Calculated properties

MnIr3 intermetallic (I4/mmm) by r2SCAN -> normalized volume derivative of the magnetic moment, (V/M)(dM/dV) 1.04, bulk modulus of elasticity 284 GPa
Fe6AlGe (P4/mmm) by r2SCAN -> normalized volume derivative of the magnetic moment, (V/M)(dM/dV) 0.73, bulk modulus of elasticity 155 GPa
lanthanum cobalt germanide (La2CoGe2) (C2/m) by r2SCAN -> normalized volume derivative of the magnetic moment, (V/M)(dM/dV) 0.95, bulk modulus of elasticity 65.6 GPa
Fe5Al3 intermetallic (Im-3m) by r2SCAN -> normalized volume derivative of the magnetic moment, (V/M)(dM/dV) 0.86, bulk modulus of elasticity 136 GPa
NiTe2O5 (Pnma) by r2SCAN+U -> normalized volume derivative of the magnetic moment, (V/M)(dM/dV) -0.03, bulk modulus of elasticity 56.4 GPa
Sc2Zr3In3 intermetallic (Pmmm) by r2SCAN -> normalized volume derivative of the magnetic moment, (V/M)(dM/dV) 4.31, bulk modulus of elasticity 83.0 GPa
YTi6Sn4 intermetallic (R-3m) by r2SCAN -> normalized volume derivative of the magnetic moment, (V/M)(dM/dV) 1.26, bulk modulus of elasticity 100 GPa
palladium chromium oxide (PdCrO4) (I4_1md) by r2SCAN -> normalized volume derivative of the magnetic moment, (V/M)(dM/dV) 0.77, bulk modulus of elasticity 243 GPa
tantalum nickel arsenide (TaNi7As2) (I4/mmm) by r2SCAN -> normalized volume derivative of the magnetic moment, (V/M)(dM/dV) 2.27, bulk modulus of elasticity 184 GPa
CoPd3 intermetallic (Imm2) by r2SCAN -> normalized volume derivative of the magnetic moment, (V/M)(dM/dV) -0.09, bulk modulus of elasticity 169 GPa
Heusler Co2ZrSn (Fm-3m) by r2SCAN -> normalized volume derivative of the magnetic moment, (V/M)(dM/dV) 1.19, bulk modulus of elasticity 161 GPa
La5V3O7S6 (Pmmn) by r2SCAN -> normalized volume derivative of the magnetic moment, (V/M)(dM/dV) 0.26, bulk modulus of elasticity 110 GPa
V2Pd5Pt5 intermetallic (C2/m) by r2SCAN -> normalized volume derivative of the magnetic moment, (V/M)(dM/dV) 3.81, bulk modulus of elasticity 215 GPa
Fe2Pt (Immm) by r2SCAN -> normalized volume derivative of the magnetic moment, (V/M)(dM/dV) 0.39, bulk modulus of elasticity 197 GPa
Eu3Rh4Al12 intermetallic (P6_3/mmc) by r2SCAN -> normalized volume derivative of the magnetic moment, (V/M)(dM/dV) 0.01, bulk modulus of elasticity 113 GPa
Fe5Sn7 intermetallic (I4mm) by r2SCAN -> normalized volume derivative of the magnetic moment, (V/M)(dM/dV) 1.04, bulk modulus of elasticity 63.8 GPa
LaCo2SnSb (P4/nmm) by r2SCAN -> normalized volume derivative of the magnetic moment, (V/M)(dM/dV) 5.21, bulk modulus of elasticity 101 GPa
HfCuAl intermetallic (Imma) by r2SCAN -> normalized volume derivative of the magnetic moment, (V/M)(dM/dV) 0.54, bulk modulus of elasticity 136 GPa
Ti4Nb3 intermetallic (P2_1/m) by r2SCAN -> normalized volume derivative of the magnetic moment, (V/M)(dM/dV) 3.79, bulk modulus of elasticity 125 GPa
Hf2Co2Cu intermetallic (Immm) by r2SCAN -> normalized volume derivative of the magnetic moment, (V/M)(dM/dV) 2.98, bulk modulus of elasticity 162 GPa
Fe5Co intermetallic (Cmmm) by r2SCAN -> normalized volume derivative of the magnetic moment, (V/M)(dM/dV) 0.47, bulk modulus of elasticity 191 GPa
YVFe11 intermetallic (Imm2) by r2SCAN -> normalized volume derivative of the magnetic moment, (V/M)(dM/dV) 0.69, bulk modulus of elasticity 142 GPa
ZrFeGa5 intermetallic (P4/mmm) by r2SCAN -> normalized volume derivative of the magnetic moment, (V/M)(dM/dV) 2.60, bulk modulus of elasticity 105 GPa
iron niobium telluride (FeNbTe2) (Pmna) by r2SCAN+rVV10 -> normalized volume derivative of the magnetic moment, (V/M)(dM/dV) 0.72, bulk modulus of elasticity 33.5 GPa